Relaxed structures from a DFT study of Ag at the Σ5 (210)[001] symmetric tilt grain boundary in bcc W

They can include metastable forms and reference structures, such as a clean host or a free molecule. Learned potentials proposed many of the starting structures, and made any amorphous part.

A periodic cell (AgW145), relaxed in r2SCAN with the first 21 atoms held:
146
Lattice="12.676 0 0 0 7.0861 0 0 0 26.4684" pbc="T T T"
W 3.169 1.642 0
W 10.769 1.749 0.143
W 0.669 1.755 0.319
W 5.544 4.136 1.034
W 2.366 4.169 1.057
W 8.754 4.179 1.052
W 11.907 4.211 1.064
W 7.132 6.47 1.429
W 4.016 6.428 1.463
W 10.299 6.393 1.517
W 0.834 6.362 1.565
W 5.504 6.362 24.903
W 2.322 6.428 25.006
W 8.715 6.393 24.951
W 11.882 6.47 25.039
W 0.794 4.136 25.435
W 3.972 4.169 25.412
W 7.107 4.211 25.404
W 10.26 4.179 25.416
W 5.669 1.755 26.15
W 8.245 1.749 26.325
W 5.56 1.44 2.297
W 8.785 1.412 2.396
W 2.382 1.392 2.486
W 11.902 1.376 2.522
W 0.798 3.526 3.137
W 3.965 3.541 3.103
W 7.157 3.545 3.093
W 10.335 3.538 3.121
W 5.568 5.696 3.707
W 8.734 5.688 3.747
W 2.393 5.674 3.766
W 11.9 5.671 3.789
W 0.806 0.686 4.53
W 3.989 0.692 4.481
W 7.148 0.699 4.458
W 10.31 0.691 4.514
W 2.39 2.826 5.235
W 5.564 2.829 5.183
W 8.732 2.83 5.215
W 11.896 2.829 5.263
W 0.803 4.958 5.915
W 3.977 4.957 5.879
W 7.146 4.962 5.874
W 10.311 4.959 5.903
W 2.389 7.072 6.625
W 5.561 7.08 6.581
W 8.727 7.078 6.613
W 11.889 7.07 6.656
W 3.972 2.105 7.327
W 7.141 2.108 7.32
W 0.797 2.101 7.355
W 10.306 2.107 7.352
W 2.385 4.228 8.011
W 5.554 4.231 7.969
W 8.719 4.238 8.012
W 11.888 4.233 8.051
W 3.972 6.368 8.71
W 7.148 6.382 8.705
W 0.793 6.37 8.762
W 10.31 6.369 8.762
W 5.548 1.393 9.45
W 2.387 1.376 9.485
W 8.716 1.386 9.483
W 11.885 1.367 9.534
W 0.801 3.513 10.131
W 3.968 3.53 10.101
W 7.109 3.533 10.102
W 10.287 3.526 10.129
W 5.553 5.69 10.687
W 2.367 5.66 10.788
W 8.67 5.665 10.811
W 11.885 5.624 10.944
W 3.947 0.688 11.658
W 7.166 0.687 11.713
W 0.764 0.615 11.815
W 10.326 0.629 11.792
W 5.532 2.821 12.17
W 2.395 2.879 12.179
W 8.689 2.916 12.178
W 11.879 2.955 12.201
Ag 4.164 5.183 12.871
W 6.774 5.312 13.026
W 1.662 5.438 13.348
W 9.27 5.388 13.323
W 11.819 5.364 13.544
W 3.956 2.831 14.296
W 0.771 2.946 14.293
W 7.16 2.941 14.279
W 10.314 2.909 14.294
W 5.556 0.65 14.706
W 8.711 0.697 14.728
W 2.381 0.713 14.789
W 11.884 0.746 14.795
W 3.939 5.682 15.566
W 7.184 5.682 15.585
W 0.763 5.721 15.742
W 10.296 5.718 15.748
W 2.364 3.582 16.343
W 5.548 3.565 16.318
W 8.734 3.554 16.349
W 11.872 3.576 16.376
W 0.792 1.436 17.011
W 3.957 1.416 16.975
W 7.118 1.407 16.956
W 10.297 1.425 17.017
W 2.387 6.407 17.725
W 5.525 6.393 17.675
W 8.701 6.403 17.735
W 11.881 6.411 17.775
W 3.953 4.269 18.43
W 7.122 4.263 18.425
W 0.788 4.267 18.484
W 10.293 4.265 18.49
W 2.366 2.136 19.132
W 5.532 2.13 19.105
W 8.705 2.132 19.127
W 11.875 2.137 19.154
W 3.948 0.011 19.83
W 7.115 0.01 19.821
W 0.784 0.021 19.882
W 10.291 0.018 19.874
W 5.531 4.979 20.547
W 2.365 4.982 20.577
W 8.701 4.981 20.572
W 11.875 4.983 20.601
W 3.947 2.848 21.225
W 7.114 2.85 21.21
W 10.283 2.849 21.266
W 0.779 2.852 21.281
W 5.527 0.704 21.934
W 2.352 0.712 21.982
W 8.703 0.707 21.959
W 11.871 0.716 22.011
W 3.945 5.69 22.699
W 7.112 5.685 22.685
W 10.284 5.701 22.731
W 0.776 5.711 22.76
W 5.539 3.537 23.329
W 8.678 3.549 23.348
W 2.373 3.554 23.36
W 11.859 3.555 23.375
W 7.11 1.386 23.945
W 3.956 1.401 23.982
W 10.228 1.418 24.077
W 0.78 1.447 24.171

A periodic cell (AgW145), relaxed in r2SCAN with the first 21 atoms held:
146
Lattice="12.676 0 0 0 7.0861 0 0 0 26.4684" pbc="T T T"
W 3.169 1.642 0
W 10.769 1.749 0.143
W 0.669 1.755 0.319
W 5.544 4.136 1.034
W 2.366 4.169 1.057
W 8.754 4.179 1.052
W 11.907 4.211 1.064
W 7.132 6.47 1.429
W 4.016 6.428 1.463
W 10.299 6.393 1.517
W 0.834 6.362 1.565
W 5.504 6.362 24.903
W 2.322 6.428 25.006
W 8.715 6.393 24.951
W 11.882 6.47 25.039
W 0.794 4.136 25.435
W 3.972 4.169 25.412
W 7.107 4.211 25.404
W 10.26 4.179 25.416
W 5.669 1.755 26.15
W 8.245 1.749 26.325
W 5.562 1.44 2.298
W 8.787 1.412 2.396
W 2.384 1.393 2.486
W 11.903 1.376 2.523
W 0.8 3.525 3.136
W 3.967 3.541 3.104
W 7.16 3.545 3.092
W 10.337 3.54 3.121
W 5.569 5.696 3.707
W 8.736 5.687 3.744
W 2.396 5.675 3.768
W 11.902 5.671 3.789
W 0.809 0.687 4.533
W 3.989 0.692 4.481
W 7.148 0.698 4.458
W 10.312 0.69 4.511
W 2.393 2.828 5.239
W 5.565 2.829 5.183
W 8.736 2.828 5.212
W 11.901 2.829 5.264
W 0.808 4.957 5.913
W 3.98 4.959 5.882
W 7.149 4.958 5.871
W 10.316 4.959 5.904
W 2.392 7.074 6.627
W 5.567 7.08 6.582
W 8.73 7.074 6.611
W 11.899 7.07 6.657
W 3.978 2.106 7.325
W 7.148 2.106 7.321
W 10.315 2.103 7.348
W 0.805 2.105 7.359
W 2.396 4.237 8.021
W 5.564 4.231 7.969
W 8.729 4.228 8.002
W 11.899 4.233 8.053
W 3.966 6.381 8.71
W 7.143 6.368 8.705
W 0.8 6.37 8.767
W 10.316 6.37 8.758
W 5.564 1.393 9.449
W 2.392 1.386 9.487
W 8.721 1.376 9.479
W 11.896 1.367 9.536
W 0.817 3.526 10.133
W 3.996 3.531 10.106
W 7.137 3.533 10.098
W 10.303 3.512 10.128
W 5.548 5.69 10.688
W 2.435 5.664 10.816
W 8.735 5.659 10.785
W 11.893 5.623 10.945
W 3.937 0.684 11.714
W 7.154 0.691 11.653
W 0.772 0.625 11.795
W 10.333 0.616 11.813
W 5.566 2.821 12.168
W 2.407 2.905 12.179
W 8.7 2.881 12.176
W 11.893 2.955 12.201
Ag 6.925 5.192 12.872
W 4.314 5.3 13.034
W 1.81 5.371 13.324
W 9.423 5.438 13.345
W 11.94 5.366 13.546
W 7.128 2.833 14.293
W 0.767 2.904 14.297
W 3.922 2.935 14.281
W 10.313 2.947 14.291
W 5.522 0.648 14.702
W 2.365 0.695 14.733
W 8.695 0.71 14.783
W 11.868 0.745 14.798
W 3.884 5.682 15.589
W 7.132 5.68 15.566
W 0.777 5.718 15.749
W 10.31 5.72 15.741
W 5.523 3.564 16.317
W 8.71 3.58 16.338
W 2.339 3.552 16.352
W 11.877 3.575 16.376
W 0.774 1.424 17.023
W 3.946 1.405 16.962
W 7.107 1.416 16.968
W 10.28 1.436 17.007
W 2.367 6.4 17.742
W 5.539 6.392 17.674
W 8.68 6.408 17.717
W 11.868 6.41 17.776
W 3.941 4.262 18.431
W 7.111 4.268 18.423
W 0.775 4.263 18.497
W 10.28 4.268 18.477
W 2.358 2.132 19.134
W 5.525 2.13 19.104
W 8.696 2.136 19.123
W 11.867 2.136 19.155
W 3.941 0.01 19.831
W 7.108 0.01 19.819
W 0.775 0.018 19.888
W 10.282 0.019 19.868
W 5.526 4.979 20.546
W 2.359 4.979 20.583
W 8.695 4.984 20.565
W 11.867 4.982 20.601
W 3.941 2.849 21.226
W 7.108 2.849 21.209
W 0.773 2.85 21.284
W 10.276 2.85 21.263
W 5.524 0.704 21.934
W 2.348 0.709 21.983
W 8.698 0.709 21.958
W 11.865 0.715 22.011
W 3.941 5.69 22.701
W 7.108 5.685 22.683
W 10.278 5.701 22.729
W 0.771 5.71 22.763
W 5.538 3.537 23.328
W 8.675 3.551 23.346
W 2.372 3.551 23.362
W 11.855 3.555 23.376
W 7.109 1.385 23.946
W 3.955 1.401 23.982
W 10.226 1.419 24.073
W 0.777 1.446 24.174

A periodic cell (AgW145), relaxed in r2SCAN with the first 21 atoms held:
146
Lattice="12.676 0 0 0 7.0861 0 0 0 26.4684" pbc="T T T"
W 3.169 1.642 0
W 10.769 1.749 0.143
W 0.669 1.755 0.319
W 5.544 4.136 1.034
W 2.366 4.169 1.057
W 8.754 4.179 1.052
W 11.907 4.211 1.064
W 7.132 6.47 1.429
W 4.016 6.428 1.463
W 10.299 6.393 1.517
W 0.834 6.362 1.565
W 5.504 6.362 24.903
W 2.322 6.428 25.006
W 8.715 6.393 24.951
W 11.882 6.47 25.039
W 0.794 4.136 25.435
W 3.972 4.169 25.412
W 7.107 4.211 25.404
W 10.26 4.179 25.416
W 5.669 1.755 26.15
W 8.245 1.749 26.325
W 5.561 1.445 2.297
W 8.787 1.418 2.394
W 2.383 1.397 2.486
W 11.905 1.383 2.522
W 0.802 3.533 3.139
W 3.966 3.547 3.105
W 7.159 3.55 3.092
W 10.339 3.545 3.119
W 5.568 5.703 3.704
W 8.737 5.696 3.739
W 2.397 5.682 3.766
W 11.906 5.679 3.783
W 0.812 0.696 4.53
W 3.99 0.703 4.482
W 7.148 0.707 4.455
W 10.314 0.701 4.509
W 2.394 2.838 5.24
W 5.565 2.842 5.183
W 8.734 2.842 5.203
W 11.904 2.84 5.258
W 0.812 4.972 5.918
W 3.98 4.969 5.88
W 7.148 4.974 5.866
W 10.318 4.97 5.894
W 5.562 0.009 6.578
W 8.73 0.009 6.596
W 2.397 7.085 6.631
W 11.904 7.084 6.647
W 3.979 2.122 7.331
W 7.145 2.124 7.305
W 10.313 2.122 7.342
W 0.809 2.121 7.356
W 2.397 4.248 8.02
W 11.897 4.248 8.035
W 5.561 4.253 7.971
W 8.728 4.254 7.984
W 3.972 6.389 8.722
W 7.143 6.398 8.694
W 10.322 6.389 8.735
W 0.809 6.389 8.781
W 2.392 1.393 9.518
W 5.562 1.41 9.45
W 8.726 1.408 9.462
W 11.898 1.39 9.534
W 0.807 3.547 10.134
W 3.997 3.549 10.106
W 10.287 3.548 10.116
W 7.136 3.56 10.088
W 5.565 5.708 10.721
W 8.714 5.701 10.732
W 2.481 5.668 10.835
W 11.815 5.655 10.871
W 3.926 0.691 11.708
W 7.146 0.728 11.659
W 10.359 0.683 11.729
Ag 0.786 0.572 12.198
W 5.564 2.891 12.164
W 8.699 2.91 12.168
W 2.415 2.969 12.179
W 11.86 2.995 12.189
W 7.084 5.335 12.903
W 4.539 5.364 13.146
W 9.594 5.409 13.194
W 2.033 5.284 13.429
W 12.092 5.304 13.501
W 0.779 2.867 14.306
W 3.923 2.89 14.282
W 10.318 2.893 14.285
W 7.126 2.951 14.261
W 5.569 0.619 14.674
W 8.662 0.632 14.688
W 2.394 0.688 14.83
W 11.834 0.701 14.846
W 7.113 5.635 15.519
W 3.905 5.668 15.666
W 10.306 5.678 15.699
W 0.776 5.717 15.757
W 5.518 3.533 16.327
W 8.711 3.534 16.332
W 2.341 3.548 16.362
W 11.881 3.555 16.37
W 7.11 1.379 16.935
W 0.772 1.412 17.039
W 3.94 1.393 16.989
W 10.281 1.401 17.003
W 5.531 6.379 17.701
W 8.691 6.381 17.713
W 2.358 6.384 17.765
W 11.864 6.386 17.773
W 7.112 4.244 18.417
W 0.771 4.247 18.5
W 3.941 4.246 18.452
W 10.28 4.248 18.469
W 2.357 2.118 19.145
W 5.528 2.116 19.11
W 8.694 2.119 19.118
W 11.861 2.12 19.153
W 3.942 7.083 19.845
W 7.112 7.08 19.814
W 0.768 0.004 19.895
W 10.278 0.001 19.864
W 2.356 4.966 20.591
W 5.527 4.966 20.554
W 8.695 4.968 20.566
W 11.862 4.968 20.601
W 3.942 2.835 21.234
W 7.11 2.838 21.207
W 0.769 2.84 21.288
W 10.274 2.837 21.26
W 5.526 0.694 21.937
W 2.346 0.7 21.989
W 8.697 0.699 21.957
W 11.861 0.707 22.012
W 3.942 5.682 22.703
W 7.11 5.676 22.682
W 10.277 5.693 22.727
W 0.768 5.703 22.765
W 5.538 3.531 23.332
W 8.676 3.544 23.346
W 2.37 3.546 23.366
W 11.854 3.549 23.377
W 7.109 1.381 23.948
W 3.954 1.397 23.984
W 10.226 1.415 24.074
W 0.774 1.444 24.173

A periodic cell (AgW145), relaxed in r2SCAN with the first 21 atoms held:
146
Lattice="12.676 0 0 0 7.0861 0 0 0 26.4684" pbc="T T T"
W 3.169 1.642 0
W 10.769 1.749 0.143
W 0.669 1.755 0.319
W 5.544 4.136 1.034
W 2.366 4.169 1.057
W 8.754 4.179 1.052
W 11.907 4.211 1.064
W 7.132 6.47 1.429
W 4.016 6.428 1.463
W 10.299 6.393 1.517
W 0.834 6.362 1.565
W 5.504 6.362 24.903
W 2.322 6.428 25.006
W 8.715 6.393 24.951
W 11.882 6.47 25.039
W 0.794 4.136 25.435
W 3.972 4.169 25.412
W 7.107 4.211 25.404
W 10.26 4.179 25.416
W 5.669 1.755 26.15
W 8.245 1.749 26.325
W 5.564 1.444 2.298
W 8.788 1.418 2.397
W 2.384 1.398 2.484
W 11.901 1.383 2.521
W 0.797 3.532 3.134
W 3.968 3.545 3.103
W 10.335 3.547 3.124
W 7.16 3.552 3.094
W 5.572 5.703 3.705
W 8.734 5.696 3.744
W 2.396 5.682 3.76
W 11.898 5.679 3.783
W 0.808 0.698 4.526
W 3.993 0.7 4.478
W 7.15 0.709 4.461
W 10.308 0.701 4.511
W 2.394 2.84 5.226
W 5.567 2.841 5.184
W 8.733 2.841 5.217
W 11.895 2.84 5.257
W 0.806 4.97 5.904
W 3.983 4.972 5.874
W 7.15 4.97 5.873
W 10.311 4.973 5.907
W 2.394 0.004 6.609
W 5.571 0.008 6.58
W 8.727 0.002 6.618
W 11.888 7.084 6.644
W 0.804 2.12 7.348
W 3.979 2.122 7.311
W 7.145 2.122 7.326
W 10.307 2.122 7.35
W 8.723 4.248 8.013
W 11.895 4.248 8.031
W 2.392 4.253 7.992
W 5.562 4.251 7.973
W 0.795 6.39 8.737
W 3.977 6.397 8.7
W 7.15 6.388 8.719
W 10.308 6.389 8.777
W 2.39 1.407 9.465
W 5.559 1.408 9.453
W 8.726 1.393 9.516
W 11.889 1.391 9.532
W 0.824 3.547 10.117
W 7.115 3.549 10.105
W 10.304 3.546 10.131
W 3.972 3.557 10.09
W 2.397 5.704 10.734
W 5.547 5.702 10.722
W 8.634 5.664 10.84
W 11.98 5.66 10.859
W 0.749 0.686 11.726
W 3.971 0.725 11.666
W 7.186 0.693 11.709
Ag 10.305 0.571 12.197
W 2.399 2.896 12.168
W 5.535 2.901 12.166
W 8.687 2.982 12.181
W 11.917 2.986 12.185
W 3.979 5.329 12.905
W 1.452 5.375 13.181
W 6.51 5.401 13.159
W 9.007 5.295 13.452
W 11.627 5.301 13.476
W 0.763 2.887 14.288
W 3.957 2.948 14.262
W 7.157 2.898 14.28
W 10.301 2.87 14.303
W 2.408 0.629 14.687
W 5.502 0.627 14.681
W 8.673 0.693 14.828
W 11.912 0.697 14.844
W 3.949 5.635 15.521
W 0.757 5.676 15.69
W 7.156 5.673 15.675
W 10.294 5.717 15.756
W 2.357 3.534 16.335
W 5.547 3.535 16.328
W 8.727 3.551 16.36
W 11.863 3.554 16.368
W 3.949 1.379 16.941
W 0.785 1.399 17.006
W 7.12 1.398 16.985
W 10.295 1.414 17.034
W 2.371 6.38 17.717
W 5.527 6.38 17.704
W 8.706 6.387 17.758
W 11.88 6.386 17.772
W 3.947 4.245 18.424
W 7.118 4.247 18.448
W 0.784 4.247 18.474
W 10.293 4.248 18.494
W 2.365 2.118 19.126
W 5.526 2.117 19.11
W 8.703 2.119 19.137
W 11.878 2.121 19.152
W 3.939 7.081 19.824
W 7.11 7.083 19.836
W 0.785 0.003 19.878
W 10.296 0.003 19.881
W 2.362 4.967 20.576
W 5.526 4.966 20.554
W 8.702 4.969 20.58
W 11.877 4.968 20.6
W 3.943 2.837 21.223
W 7.11 2.837 21.218
W 0.78 2.839 21.278
W 10.285 2.839 21.27
W 5.523 0.695 21.937
W 2.352 0.701 21.98
W 8.704 0.698 21.965
W 11.873 0.707 22.011
W 3.941 5.681 22.698
W 7.11 5.678 22.688
W 10.286 5.693 22.734
W 0.776 5.704 22.759
W 5.538 3.531 23.331
W 2.373 3.546 23.361
W 8.678 3.544 23.351
W 11.86 3.549 23.377
W 7.111 1.381 23.948
W 3.955 1.397 23.983
W 10.231 1.415 24.077
W 0.781 1.444 24.172

A periodic cell (AgW145), relaxed in r2SCAN with the first 21 atoms held:
146
Lattice="12.676 0 0 0 7.0861 0 0 0 26.4684" pbc="T T T"
W 3.169 1.642 0
W 10.769 1.749 0.143
W 0.669 1.755 0.319
W 5.544 4.136 1.034
W 2.366 4.169 1.057
W 8.754 4.179 1.052
W 11.907 4.211 1.064
W 7.132 6.47 1.429
W 4.016 6.428 1.463
W 10.299 6.393 1.517
W 0.834 6.362 1.565
W 5.504 6.362 24.903
W 2.322 6.428 25.006
W 8.715 6.393 24.951
W 11.882 6.47 25.039
W 0.794 4.136 25.435
W 3.972 4.169 25.412
W 7.107 4.211 25.404
W 10.26 4.179 25.416
W 5.669 1.755 26.15
W 8.245 1.749 26.325
W 5.561 1.447 2.298
W 8.783 1.417 2.392
W 2.388 1.399 2.486
W 11.905 1.384 2.52
W 0.805 3.533 3.135
W 3.97 3.55 3.111
W 10.336 3.545 3.117
W 7.156 3.553 3.093
W 5.567 5.706 3.71
W 8.731 5.697 3.737
W 2.404 5.684 3.768
W 11.907 5.681 3.776
W 0.818 0.698 4.528
W 3.993 0.705 4.488
W 7.144 0.712 4.461
W 10.31 0.701 4.502
W 2.403 2.84 5.243
W 5.564 2.844 5.197
W 8.73 2.842 5.202
W 11.904 2.844 5.244
W 0.818 4.971 5.905
W 3.986 4.973 5.896
W 7.142 4.973 5.872
W 10.315 4.976 5.886
W 2.411 0 6.637
W 5.561 0.006 6.601
W 8.717 0.01 6.593
W 11.906 0.007 6.622
W 0.815 2.122 7.35
W 3.983 2.125 7.342
W 7.142 2.126 7.326
W 10.312 2.125 7.32
W 2.398 4.25 8.027
W 5.564 4.251 8.003
W 8.725 4.256 7.979
W 11.901 4.255 8.002
W 0.823 6.392 8.741
W 7.134 6.393 8.716
W 10.31 6.402 8.707
W 3.981 6.391 8.768
W 2.4 1.391 9.53
W 5.558 1.396 9.506
W 8.725 1.412 9.457
W 11.898 1.409 9.474
W 3.978 3.55 10.127
W 0.785 3.55 10.119
W 7.164 3.554 10.104
W 10.304 3.561 10.095
W 8.732 5.71 10.721
W 11.885 5.703 10.739
W 5.647 5.673 10.829
W 2.314 5.658 10.868
W 0.857 0.687 11.731
W 7.091 0.699 11.704
W 10.316 0.731 11.674
Ag 3.956 0.579 12.196
W 8.733 2.897 12.166
W 11.87 2.918 12.173
W 2.356 3 12.189
W 5.583 2.973 12.175
W 10.25 5.338 12.911
W 7.703 5.372 13.14
W 0.086 5.423 13.198
W 5.198 5.291 13.422
W 2.582 5.309 13.501
W 0.809 2.899 14.286
W 3.948 2.872 14.302
W 7.094 2.898 14.28
W 10.297 2.954 14.265
W 8.738 0.623 14.677
W 11.83 0.64 14.699
W 2.321 0.704 14.84
W 5.566 0.69 14.823
W 10.284 5.636 15.527
W 0.795 5.679 15.703
W 7.078 5.672 15.66
W 3.944 5.719 15.753
W 8.692 3.535 16.33
W 11.879 3.537 16.342
W 2.372 3.557 16.368
W 5.513 3.55 16.355
W 10.283 1.381 16.947
W 0.769 1.403 17.008
W 3.939 1.414 17.028
W 7.115 1.396 16.983
W 8.707 6.381 17.706
W 11.858 6.382 17.726
W 2.351 6.389 17.769
W 5.531 6.387 17.753
W 7.117 4.248 18.445
W 10.284 4.246 18.434
W 0.768 4.249 18.477
W 3.939 4.25 18.485
W 2.348 2.121 19.148
W 5.529 2.119 19.13
W 8.706 2.119 19.116
W 11.86 2.122 19.132
W 7.126 7.084 19.835
W 10.288 7.085 19.839
W 0.758 0.005 19.879
W 3.933 0.001 19.866
W 2.348 4.969 20.592
W 5.529 4.968 20.57
W 8.704 4.969 20.564
W 11.861 4.968 20.586
W 3.937 2.839 21.247
W 7.117 2.838 21.218
W 10.28 2.839 21.246
W 0.763 2.84 21.279
W 5.528 0.695 21.947
W 2.338 0.702 21.99
W 8.708 0.699 21.955
W 11.86 0.708 22.002
W 3.939 5.683 22.711
W 7.117 5.678 22.688
W 10.282 5.693 22.72
W 0.764 5.704 22.759
W 5.539 3.531 23.337
W 8.679 3.544 23.346
W 2.367 3.548 23.366
W 11.854 3.55 23.372
W 7.112 1.382 23.948
W 3.952 1.398 23.987
W 10.229 1.415 24.073
W 0.774 1.444 24.172

A periodic cell (AgW145), relaxed in r2SCAN with the first 21 atoms held:
146
Lattice="12.676 0 0 0 7.0861 0 0 0 26.4684" pbc="T T T"
W 3.169 1.642 0
W 10.769 1.749 0.143
W 0.669 1.755 0.319
W 5.544 4.136 1.034
W 2.366 4.169 1.057
W 8.754 4.179 1.052
W 11.907 4.211 1.064
W 7.132 6.47 1.429
W 4.016 6.428 1.463
W 10.299 6.393 1.517
W 0.834 6.362 1.565
W 5.504 6.362 24.903
W 2.322 6.428 25.006
W 8.715 6.393 24.951
W 11.882 6.47 25.039
W 0.794 4.136 25.435
W 3.972 4.169 25.412
W 7.107 4.211 25.404
W 10.26 4.179 25.416
W 5.669 1.755 26.15
W 8.245 1.749 26.325
W 5.565 1.448 2.297
W 8.787 1.421 2.397
W 2.384 1.401 2.483
W 11.901 1.387 2.523
W 0.799 3.537 3.135
W 3.97 3.552 3.105
W 7.161 3.558 3.098
W 10.335 3.551 3.125
W 5.575 5.712 3.708
W 8.736 5.703 3.747
W 2.399 5.69 3.76
W 11.899 5.687 3.783
W 0.809 0.704 4.527
W 3.996 0.71 4.479
W 7.153 0.718 4.465
W 10.309 0.709 4.516
W 2.397 2.848 5.227
W 5.572 2.852 5.188
W 8.737 2.851 5.22
W 11.898 2.852 5.259
W 0.807 4.98 5.907
W 3.988 4.982 5.876
W 7.154 4.984 5.884
W 10.313 4.982 5.911
W 2.398 0.015 6.609
W 5.577 0.022 6.586
W 8.732 0.015 6.624
W 11.89 0.012 6.647
W 0.807 2.131 7.348
W 3.984 2.137 7.319
W 7.151 2.139 7.331
W 10.311 2.132 7.358
W 2.396 4.266 7.989
W 5.571 4.267 7.983
W 8.732 4.27 8.03
W 11.898 4.264 8.045
W 0.799 6.403 8.739
W 3.983 6.412 8.698
W 7.167 6.409 8.737
W 10.301 6.394 8.79
W 2.395 1.425 9.456
W 5.571 1.438 9.457
W 8.733 1.418 9.488
W 11.891 1.407 9.513
W 0.828 3.555 10.123
W 3.969 3.575 10.096
W 7.136 3.585 10.122
W 10.319 3.566 10.149
W 2.393 5.719 10.727
W 5.537 5.72 10.721
W 8.711 5.684 10.9
W 11.955 5.684 10.887
W 0.804 0.696 11.743
W 3.979 0.744 11.68
W 7.148 0.72 11.67
W 10.322 0.653 11.76
W 8.719 2.832 12.17
W 2.402 2.905 12.175
W 11.922 2.94 12.19
W 5.534 2.953 12.178
W 3.912 5.363 12.929
W 6.432 5.46 13.106
W 1.362 5.373 13.151
W 11.535 5.307 13.444
Ag 8.922 5.177 13.598
W 10.283 2.819 14.297
W 0.763 2.906 14.294
W 7.141 2.887 14.288
W 3.95 2.953 14.27
W 2.394 0.63 14.68
W 5.506 0.616 14.655
W 8.69 0.689 14.801
W 11.909 0.687 14.758
W 3.94 5.622 15.53
W 0.735 5.666 15.658
W 7.106 5.659 15.674
W 10.297 5.69 15.78
W 2.349 3.525 16.345
W 5.537 3.513 16.338
W 8.708 3.531 16.362
W 11.85 3.533 16.366
W 3.942 1.366 16.94
W 0.778 1.386 16.993
W 7.119 1.376 16.976
W 10.286 1.394 17.014
W 2.366 6.368 17.714
W 5.523 6.37 17.706
W 8.704 6.369 17.749
W 11.885 6.382 17.764
W 3.94 4.233 18.425
W 7.113 4.228 18.449
W 0.776 4.237 18.464
W 10.287 4.232 18.492
W 2.359 2.106 19.125
W 5.521 2.101 19.113
W 8.7 2.105 19.134
W 11.873 2.108 19.149
W 3.933 7.07 19.822
W 7.109 7.071 19.832
W 0.782 7.079 19.871
W 10.292 7.079 19.873
W 2.358 4.957 20.577
W 5.523 4.957 20.554
W 8.701 4.959 20.577
W 11.874 4.961 20.595
W 3.939 2.827 21.221
W 7.109 2.827 21.217
W 0.776 2.83 21.272
W 10.283 2.828 21.267
W 5.522 0.685 21.938
W 2.349 0.693 21.978
W 8.703 0.69 21.964
W 11.872 0.699 22.009
W 3.94 5.674 22.695
W 7.109 5.67 22.687
W 10.284 5.687 22.73
W 0.774 5.696 22.754
W 5.537 3.525 23.331
W 2.372 3.54 23.361
W 8.677 3.539 23.351
W 11.858 3.544 23.376
W 7.11 1.376 23.947
W 3.954 1.392 23.982
W 10.23 1.411 24.075
W 0.779 1.44 24.168
